First-principles data

Na2N2F (R-3m); DFT-r2SCAN; atomic volume: 12.8 Å3/atom